First-principles data

r²SCAN gives tetragonal SiS₂ [I4̄2d] an area-averaged γ of the equilibrium crystal shape (ECS) of 0.68 J/m^2, a percentage of total facet area from the dominant form in the equilibrium morphology of 58 %, a Wulff shape flatness of 1, a Wulff shape elongation of 1.05, a Wulff shape sphericity Ψ of 0.93 and an energy of formation of a 5 nm nanocrystal of -0.616 eV atom⁻¹.

r²SCAN gives BaPdP [P213] a volume of 24 Å^3/atom.

r²SCAN gives RbK₂GdV₂O₈ [P3̄m1] a calculated min. direct gap of 3.83 eV.

PBE predicts that BaAl₂ (011) [Imma] has a surface energy σ of 0.5 J/m^2.